Calculated properties

Formula & Symmetry & System & Method & Remark & Result \\
\hline
(010) Sn2Si3C4Ge surface & Imm2 & film thickness 5.1 Å & r2SCAN+SOC & doubtful: it includes the strain energy of another functional's geometry & E_surf 1.50 J m⁻² \\
(010) ZrTe2 surface & C2/m & film thickness 3.9 Å & r2SCAN meta-GGA & - & average nearest-neighbor distance ⟨dNN⟩ 2.773 Å; slab thickness between the outermost nuclei 3.912 Å; shortest nearest-neighbor distance 2.751 Å \\
La2ZnPtO6 & R-3 & (11-20) surface, 11.4 Å film & WC & - & E_vac − E_VBM 5.29 eV \\
(100) Ir3Co surface & Imm2 & film thickness 5.4 Å & BEEF-vdW & - & magnetic moment per atom 0.69 Bohr magnetons per atom \\
Au5In2 & C2/c & - & DFT (PBEsol) & - & unit-cell edge length a 13.14 Å; lattice parameter b 5.136 Å; cell parameter along the c axis 7.553 Å; density 15.89 g/cm^3; average nearest-neighbor distance ⟨dNN⟩ 2.860 Å; conventional unit-cell parameter β 95.18 ° \\
SrHfB2C2 & P-3m1 & point defect N_C, on 1 of 8 sublattice sites & r2SCAN meta-GGA & - & energy of substitution 0.99 eV \\
(110) Hf3Zn2 surface & P4/mmm & film thickness 9.1 Å & HSE06 hybrid DFT & - & electron work function 4.28 eV \\
(110) Rh2ZnB surface & Cmcm & film thickness 13.9 Å & optPBE-vdW & - & near-Fermi-level density of states (DOS, window half-width ≈ 0.2 eV) 0.400 states/eV per atom \\
ZrNb2Fe9 & R-3m & point defect Fe_Nb^0, 36-atom supercell & DFT (PBEsol) & - & near-Fermi-level density of states (DOS, window half-width ≈ 0.4 eV) 1.206 states/eV per atom; spin polarisation in the vicinity of the Fermi level -11.31 %; total magnetization of the cell 36.16 Bohr magnetons; largest atomic spin magnetic moment 2.700 Bohr magnetons \\
In4Al2P3As3 & Pmm2 & point defect v_In^0 (site 4 of 4), 24-atom cell, μi = μi(pure element) & DFT (PBEsol) & - & E_form 2.52 eV \\
Mn2GaGe & I4mm & - & DFT (PBEsol) & doubtful & largest atomic spin magnetic moment 0.000 Bohr magnetons \\
RuCoNiAl & I-4m2 & (100) surface, 3.6 Å film & DFT (PBEsol) & - & magnetic moment per atom 0.56 Bohr magnetons per atom \\
Hf3S2SeTe3 & - & point defect Se_Te^0 in a sheet, 36-atom supercell & DFT (PBEsol) & doubtful & electron work function 4.71 eV \\
Ba2Au4AgSi3 & C222 & point defect Zn_Si (5-fold site), on 1 of 9 sublattice sites & DFT (PBEsol) & - & energy of substitution 0.06 eV \\
MgZnO2 & P4/nmm & (100) surface, 6.0 Å film & r2SCAN+rVV10 & - & EA 3.60 eV \\
RhPt2 & I41/amd & (001) surface, 5.8 Å film & DFT (PBEsol) & - & E_surf 2.57 J m⁻² \\
gamma-Li3PS4 & - & point defect Sb_S (site 1 of 3), on 1 of 16 sublattice sites & HSE06 hybrid DFT & - & calculated max. energy gap near EF 1.550 eV; calculated energy of the lowest unoccupied state relative to the highest occupied state 1.550 eV; total magnetization of the cell 1 Bohr magnetons \\
SrAl4O7 & C2/c & Rb substituting for Sr, 1 in 4 & DFT-LDA & doubtful: it includes the strain energy of another functional's geometry & energy of substitution 5.59 eV \\
W2SeTe3 & P2/m & two-dimensional structure, 1 monolayer & TASK & doubtful & EA 3.49 eV \\
BaZrPd2Sb2 & P-3m1 & - & r2SCAN meta-GGA & - & ΔHf -0.98 eV per atom \\
Co6Cu & C2/m & point defect Ru_Co (next to 10 Co and 2 Cu), on 1 of 30 sublattice sites & r2SCAN meta-GGA & - & energy of substitution 0.48 eV \\
Ta4W4Mo3 & C2/m & - & DFT (PBEsol) & - & min. optical phonon freq. at Γ (imag. as negative) 59.91 cm-1 \\
RhPdNiAl & F-43m & - & PBEsol+DMFT & - & largest paramagnetic-state d-shell local moment at long times 0.728 Bohr magnetons; maximum instantaneous local moment of a d shell 1.135 Bohr magnetons \\
(001) Y2ZnSn surface & P2_1/m & film thickness 7.9 Å & SOGGA & - & near-Fermi-level density of states (DOS, window half-width ≈ 0.2 eV) 1.283 states/eV per atom \\